Calculated properties

Q: What does r2SCAN+rVV10//rev-vdW-DF2 give for MoO* → Mo* + O* on Mo(110) (remark: the same calculation in rev-vdW-DF2 missed its lab check)?
A: The forward barrier Ea,fwd, referenced to the adsorbed reactant is 0.21 eV.

Task: estimate the RPBE//rev-vdW-DF2 result for BHF2* dissociation to BHF* + F* at the (110) surface of tungsten.
Answer: forward barrier Ea,fwd, referenced to the adsorbed reactant 0.22 eV and transition-state energy relative to the gas-phase reactant -0.37 eV

Task: estimate the RPBE//rev-vdW-DF2 result for the reaction CO* → C* + O* on Rh(111) precovered with 4.0 CHC per nm² (1.01 nm² surface supercell) (remark: the surface itself rearranges; the barrier may be too high, as the path starts above the reactants' lowest state; the layer rearranges into a higher form than its reference, and a lower one may exist).
Answer: forward barrier Ea,fwd, referenced to the adsorbed reactant 3.75 eV

Task: estimate the rev-vdW-DF2 result for the dissociation of CH2NH2* into CHNH2* and H* on Si-terminated hexagonal MoSi2(10-11) (remark: this method missed its lab check; the surface itself rearranges).
Answer: forward barrier Ea,fwd, referenced to the adsorbed reactant 0.78 eV

Task: estimate the r2SCAN+rVV10//rev-vdW-DF2 result for the surface reaction AlHBr_ads → AlH_ads + Br_ads on Al3Sc(111), Al/Sc termination (remark: the same calculation in rev-vdW-DF2 missed its lab check).
Answer: forward barrier Ea,fwd, referenced to the adsorbed reactant 0.25 eV

Task: estimate the r2SCAN+rVV10//rev-vdW-DF2 result for the reaction CH3N(CH)CH2CN(CH)CH3* → CH3N(CH)CCH2* + CH3NCH* on Al/Co-terminated CoAl(110) (remark: the same calculation in rev-vdW-DF2 missed its lab check; the slab's lower magnetic state isn't used).
Answer: forward barrier Ea,fwd, referenced to the adsorbed reactant 0.44 eV

Task: estimate the optB88-vdW//rev-vdW-DF2 result for the elementary step CCHC* → CHC* + C* over Ru(0001) in the presence of 3.9 preadsorbed O* per nm² (1.02 nm² surface supercell) (remark: the same calculation in rev-vdW-DF2 missed its lab check on clean surfaces' barriers; the barrier may be too high, as the path starts above the reactants' lowest state).
Answer: forward barrier Ea,fwd, referenced to the adsorbed reactant 1.36 eV, Ea,rev (from separately adsorbed products) 0.83 eV and change in transition-state energy from the clean surface, with both energies relative to the gas 1.00 eV

Task: estimate the r2SCAN+rVV10//rev-vdW-DF2 result for the reaction AlH(Cp)* → Al(Cp)* + H* on Al-terminated RuAl(100) (remark: the same calculation in rev-vdW-DF2 missed its lab check; the top lies below the separated reactants or products).
Answer: forward barrier Ea,fwd, referenced to the adsorbed reactant 0.90 eV

Task: estimate the optB88-vdW//rev-vdW-DF2 result for SiH2Cl(ads) → SiH2(ads) + Cl(ads) on C54-TiSi2(131) (Si/Ti termination, a < b < c) (remark: the same calculation in rev-vdW-DF2 missed its lab check).
Answer: forward barrier Ea,fwd, referenced to the adsorbed reactant 0.00 eV

Q: What does optB88-vdW//rev-vdW-DF2 give for CH3CO* dissociation to CH3C* + O* at the (111) surface of iridium (remark: the same calculation in rev-vdW-DF2 missed its lab check)?
A: The forward barrier Ea,fwd, referenced to the adsorbed reactant is 1.51 eV.

Task: estimate the optB88-vdW//rev-vdW-DF2 result for CH3NH2* → CH2NH2* + H* on the Si-terminated NbSi2(10-12) surface (remark: the same calculation in rev-vdW-DF2 missed its lab check; the surface itself rearranges).
Answer: forward barrier Ea,fwd, referenced to the adsorbed reactant 1.44 eV

Q: What does rev-vdW-DF2 give for AlHCl* dissociation to AlH* + Cl* at the (0001) surface of cobalt (remark: this method missed its lab check; the saddle is mainly another motion than the bond's breaking)?
A: The forward barrier Ea,fwd, referenced to the adsorbed reactant is 0.00 eV.

Q: What does rev-vdW-DF2 give for Me-amd* + SiI2* formation from SiI2N(C(CH3)(NCH3))(CH3)* on (111)-oriented, Ni/Si-terminated NiSi (Me-amd: N,N'-dimethylacetamidinate) (remark: this method missed its lab check; only an estimate, as no saddle converged)?
A: The forward barrier Ea,fwd, referenced to the adsorbed reactant is 0.46 eV.

Task: estimate the rev-vdW-DF2 result for the reaction AlH(dmap)* → Al(dmap)* + H* on Cu(111) (dmap: 1-dimethylamino-2-propoxide) (remark: this method missed its lab check).
Answer: forward barrier Ea,fwd, referenced to the adsorbed reactant 0.07 eV

Task: estimate the optB88-vdW//rev-vdW-DF2 result for the reaction TaH3Cp2* → TaH3(Cp)* + (Cp)* on Si-terminated TaSi2(10-12) (remark: the same calculation in rev-vdW-DF2 missed its lab check; it probably has a faster way to split; DFT didn't follow the whole path).
Answer: forward barrier Ea,fwd, referenced to the adsorbed reactant 0.89 eV and transition-state energy relative to the gas-phase reactant -0.53 eV

Task: estimate the optB88-vdW//rev-vdW-DF2 result for the reaction Mo((CH3)3CNH)(NH3)* → Mo((CH3)3CNH)(NH2)* + H* on Mo/N-terminated β-Mo2N(001) (remark: the same calculation in rev-vdW-DF2 missed its lab check; the program warned about an electronic state).
Answer: forward barrier Ea,fwd, referenced to the adsorbed reactant 0.58 eV

Q: What does rev-vdW-DF2 give for the reaction Al(C2H5)2(Cp)* → Al(C2H5)(Cp)* + C2H5* on Al/Rh-terminated RhAl(110) (remark: this method missed its lab check)?
A: The forward barrier Ea,fwd, referenced to the adsorbed reactant is 0.24 eV and the transition-state energy relative to the gas-phase reactant is -2.35 eV.

Q: What does RPBE//rev-vdW-DF2 give for CHOH* → CH* + OH* on Si-terminated PtSi(011) (lattice parameters b < a < c)?
A: The forward barrier Ea,fwd, referenced to the adsorbed reactant is 0.88 eV.

Task: estimate the rev-vdW-DF2 result for the reaction AlCpI* → Al(Cp)* + I* on Al/Ir-terminated IrAl(110) (remark: this method missed its lab check; the saddle has no imaginary mode on a rigid slab; close to its periodic image, so may depend on the cell's size).
Answer: forward barrier Ea,fwd, referenced to the adsorbed reactant 0.62 eV

Task: estimate the optB88-vdW//rev-vdW-DF2 result for the reaction MoO2I* → MoOI* + O* on Si-terminated Mo3Si(110) (remark: the same calculation in rev-vdW-DF2 missed its lab check).
Answer: forward barrier Ea,fwd, referenced to the adsorbed reactant 0.80 eV

Q: What does r2SCAN+rVV10//rev-vdW-DF2 give for SiH2F* → SiHF* + H* on the Si-terminated Mo5Si3(110) surface (remark: the same calculation in rev-vdW-DF2 missed its lab check; the barrier may be too low, as DFT didn't follow the whole path)?
A: The forward barrier Ea,fwd, referenced to the adsorbed reactant is 0.61 eV.

Task: estimate the r2SCAN+rVV10//rev-vdW-DF2 result for the reaction CH3NH2* → CH3NH* + H* on Si-terminated ZrSi2(021) (axes c < a < b) (remark: the same calculation in rev-vdW-DF2 missed its lab check).
Answer: forward barrier Ea,fwd, referenced to the adsorbed reactant 0.70 eV and transition-state energy relative to the gas-phase reactant -0.43 eV